{"compound": "monoclinic RbLiMoO4", "space_group": "Cc", "method": "r2SCANh", "ΔE_f [eV/atom]": -2.3}